gaseous Y(EtCp)2⁻ (singlet, anion of: bis(ethylcyclopentadienyl)yttrium) was studied in ωB97X-D3(BJ), where its shortest center-to-ligand Y-C distance equals 2.643 Å, its center-to-ligand d_max(Y–C) equals 2.682 Å and its EtCp-Y-EtCp angle equals 133 degrees. gaseous YCp2Et was studied in PBE0-D3(BJ), where its shortest Y-C distance, centre to ligand equals 2.356 Å, its d_max(Y-C), center to ligand equals 2.637 Å, its IAO atomic charge at the Y centre equals 1.20 e and its Bader charge of the central Y atom equals 1.92 e. Within ωB97X-D3(BJ), gaseous Y(MeCp)2 (name: bis(methylcyclopentadienyl)yttrium) is found to have a shortest center-to-ligand Y-C distance of 2.607 Å, a center-to-ligand d_max(Y–C) of 2.626 Å and a MeCp-Y-MeCp angle of 138 degrees. Within PBE0-D3(BJ), gaseous YCp3 is found to have a shortest Y-C distance, centre to ligand of 2.656 Å, a d_max(Y-C), center to ligand of 2.710 Å, an IAO atomic charge at the Y centre of 1.26 e and a Bader charge of the central Y atom of 1.95 e. Within PBE0-D3(BJ), gaseous YCp2(NEtMe) is found to have a shortest Y-C distance, centre to ligand of 2.635 Å, a d_max(Y-C), center to ligand of 2.652 Å, a R(Y-N), central atom-ligand of 2.180 Å, an IAO atomic charge at the Y centre of 1.26 e and a Bader charge of the central Y atom of 1.99 e. gaseous YCp3(CO) was studied in PBE0-D3(BJ), where its shortest Y-C distance, centre to ligand equals 2.477 Å, its d_max(Y-C), center to ligand equals 2.724 Å, its IAO atomic charge at the Y centre equals 1.05 e and its Bader charge of the central Y atom equals 1.92 e.